Calculated properties

Calculations on CsRbBe2As2 (Cm) with r2SCAN + SOC yield a valence-band spin splitting of 0.00 meV, a k-linear spin-splitting coefficient of the valence band of 0.09 eV Å and a SOC-induced conduction-band spin splitting of 3 meV.